## SrZnGa (P63/mmc), Cd substituting for Zn, 1 in 8
DFT-HSE06 results
electronic density of states near the Fermi level (within about 0.4 eV): 0.481 states/eV per atom